Computed values

## orthorhombic Bi2SiO5 (Cmc21), (3 1 0) slab
r²SCAN results
surface energy: 0.7 J/m2

## wurtsalt ZnZrN2, (11-20) slab
r²SCAN results
surface energy: 1.6 J/m2

## thiospinel MgCr2S4, (1 1 0) slab
r²SCAN+rVV10 results
remark: may be polar
surface energy: 1.2 J/m2

## Hf3Ni7 (P-1), (0 1 -1) slab, nonmagnetic calculation
r²SCAN results
surface energy: 2.4 J/m2